Simulation summary

compound  symmetry  theory  energy relative to the P-62c order [meV/atom]
Ga<sub>6</sub>IrTeSe  #174  MACE-MPA-0 (machine-learned potential)  0.146